SOGGA gives a sheet of FeNb2S6 [C2/m] (2 layers) a computed band gap of 0.00 eV.